Calculated properties

[rev-vdW-DF2] reaction Hf(N(CH3)2)4(NH3)* → Hf(N(CH3)2)3(NH3)* + N(CH3)2* on Hf/N-terminated HfN(100) (remark: this method puts whole depositions too far uphill): energy change of the surface reaction, each species adsorbed on its own = -0.42 eV